rhombohedral CCdN2 (space group No. 166) / DFT-r2SCAN / largest eigenvalue of κ_lat (r2SCAN, phonon BTE, T = 300 K): 9.19 W/m·K
monoclinic CdCu2Se2SnTe2 (space group No. 5), temperature: 300 / r2SCAN+rVV10 / largest eigenvalue of κ_lat (r2SCAN, phonon BTE, T = 300 K): 4.16 W/m·K / direction-averaged phonon thermal conductivity of the isotopically pure crystal at 300 K from the Boltzmann transport equation with r2SCAN: 3.91 W/m·K / τ_4ph⁻¹/τ_tot⁻¹ for heat-carrying modes (r2SCAN-BTE, T = 300 K): 18.4 % / phonon mean free path at 50% cumulative lattice thermal conductivity at 300 K (BTE, r2SCAN): 105.3 nm / r2SCAN phonon thermal conductivity in the a direction at 300 K from Boltzmann transport theory: 3.68 W/m·K / lattice contribution to the thermal conductivity along b at 300 K (Boltzmann transport, r2SCAN meta-GGA): 4.03 W/m·K
Sr2OTe (space group P4/nmm) / DFT-r2SCAN / largest eigenvalue of κ_lat (r2SCAN, phonon BTE, T = 300 K): 4.43 W/m·K
monoclinic ordered CdSiAs1.5P0.5 (space group No. 5) / DFT-r2SCAN / largest eigenvalue of κ_lat (r2SCAN, phonon BTE, T = 300 K): 9.13 W/m·K